Simulation summary

r2SCAN+rVV10 predicts that K6IBr3Cl2 in C2/m has a computed least direct gap with spin-orbit coupling of 4.62 eV. r2SCAN shifted to the HSE06 gap predicts that Ra3CdTa2O9 in P-3m1 has a refractive index at long wavelengths of 2.06, an electronic permittivity of 4.23, a refractive index at 589 nm of 2.10, a birefringence at long wavelengths of 0.016, a birefringence at 589 nm of 0.017 and a Abbe number of 37. r²SCAN gives Sc3MnGa3 in C2/m a mean Bader charge (Sc) of 1.50 e, a mean Bader charge (Mn) of -0.18 e and a mean Bader charge (Ga) of -1.44 e. r2SCAN+rVV10 gives C8H12CuN6O4 in P-1 an electron density of states mass of 12 m_e, an effective density of conduction states at 300 K of 1e+21 per cm³, a distance to the next conduction band of its spin of 0.00 eV, a distance to the conduction bottom of the other spin of 0.89 eV, a hole mass of 9.7 m_e and a hole density of states mass of 6.9 m_e. r2SCAN+rVV10 gives Tl2HgNpBr6 in R3 a volume of 39.6 Å³/atom. r²SCAN gives Li5US5 in C2/m a largest spin moment within a sphere of 1.17 μB. r²SCAN gives Fe2Sb3 in R-3c a computed band gap of 0.00 eV. r²SCAN gives Eu5Cr2O12 in C2/m a plasma frequency of 0.53 eV, a rms Fermi velocity of 0.74 ×10⁵ m/s, a resistivity times mean free path of 145 ×10⁻¹⁶ Ω m², a lowest plasma frequency of 0.19 eV, a highest plasma frequency of 0.64 eV and a resistivity times mean free path along best axis of 99.6 ×10⁻¹⁶ Ω m². r²SCAN gives YTaAl in P4/nmm an electrons per atom (filled shells, Y 4d) of 2.0, a band centre from the Fermi level (filled shells, Y 4d) of -1.50 eV, an electrons per atom (filled shells, Ta 5d) of 4.0, a band centre from the Fermi level (filled shells, Ta 5d) of -1.55 eV, an electrons per atom (filled shells, Al 3p) of 2.5 and a band centre from the Fermi level (filled shells, Al 3p) of -1.79 eV. r2SCAN+rVV10 predicts that BaMgRuP in P4/nmm has a quadrupole coupling size (Mg) of 2.04 MHz, a highest NQR line (Mg) of 0.611 MHz, a field gradient Vzz (Ru) of 4.57 ×10²¹ V/m², a field gradient's asymmetry (Ru) of 0.00, a quadrupole coupling size (Ru) of 50.8 MHz and a highest NQR line (Ru) of 15.2 MHz. r²SCAN gives Ba8Pd2Ag in C2/m a formation energy of -0.25 eV/atom. r²SCAN gives ScNi3Zn9 in C2/m a volume of 13.6 Å³/atom. r²SCAN gives SrPt4Ge2 in P4_2/mnm a width of hyperbolic range of 0.00 eV and a mean interband ε2 from 800 to 2500 nm of 32. r²SCAN predicts that Zr2Fe2Co15 in R-3m has a net magnetic moment of 1.54 μB/atom. r²SCAN gives RhSn2 in I4/mcm an electrons per atom (filled shells, Rh 4d) of 8.5, a band centre from the Fermi level (filled shells, Rh 4d) of -2.80 eV, an electrons per atom (filled shells, Sn 5s) of 1.4, a band centre from the Fermi level (filled shells, Sn 5s) of -7.44 eV, an electrons per atom (filled shells, Sn 5p) of 2.4 and a band centre from the Fermi level (filled shells, Sn 5p) of -3.84 eV. r²SCAN gives Hf3Rh2Si3 in Cmcm a formation energy of -1.04 eV/atom. r²SCAN predicts that K2LaNb6Cl18 in R-3 has a volume of 24.7 Å³/atom. r²SCAN predicts that Mo2Al8Si in C2/m has a formation energy of -0.17 eV/atom. r²SCAN predicts that Sr3B6O11F2 in P2_1 has a bulk modulus of 92 GPa. r²SCAN gives Sr4Pt3Ag in Pmm2 a resistivity times mean free path along worst axis of 44.5 ×10⁻¹⁶ Ω m². r2SCAN+rVV10 predicts that Rb4KCe3Se8 in R-3m has a magnetisation of 0.022 T and a spin polarisation at Fermi level of 100 %. r²SCAN predicts that Y2ScIn2 in Immm has a net magnetic moment of 0.24 μB/atom. r²SCAN predicts that ZrMnSi2 in Pbam has a states at the Fermi level of 0.34 per eV per atom. r²SCAN gives YCuAl11 in C2/m a width of hyperbolic range of 0.00 eV and a mean interband ε2 from 800 to 2500 nm of 97. r2SCAN+rVV10 predicts that Ta2NiTeSe4 in Cmcm has an electrons per atom (filled shells, Ni 3d) of 8.8, a band centre from the Fermi level (filled shells, Ni 3d) of -2.22 eV, an electrons per atom (filled shells, Ta 5d) of 3.8, an electrons per atom (filled shells, Te 5s) of 1.8, a band centre from the Fermi level (filled shells, Te 5s) of -11.89 eV and an electrons per atom (filled shells, Te 5p) of 4.2. r2SCAN+rVV10 gives Y2PtSe in R3m a volume of 24.6 Å³/atom. r²SCAN gives Sr2AgIn3Sn4 in P-4m2 a permittivity at 633 nm (ε1) of 1.1 and a permittivity at 633 nm (ε2) of 30. r²SCAN predicts that Mg3Pd2Ga7 in R-3m has a formation energy of -0.25 eV/atom. r²SCAN gives Fr2RbPdF6 in I4/mmm a net magnetic moment of 0.00 μB/atom. r²SCAN gives ZrCu2Zn in P6_3/mmc a resistivity times mean free path along worst axis of 19.2 ×10⁻¹⁶ Ω m². r²SCAN gives EuHg in Pm-3m an interband ε2 (0.5 eV) of 47, an interband ε2 (0.75 eV) of 54, an interband ε2 (1 eV) of 36, an interband ε2 (1.25 eV) of 26, an interband ε2 (1.5 eV) of 17 and an interband ε2 (2 eV) of 12. r2SCAN+rVV10 gives Cu3(TeO3)2F2 in C2/m a hole density of states mass of 2.3 m_e, an effective density of valence states at 300 K of 8.8e+19 per cm³ and a distance to the next valence band of its spin of 0.02 eV.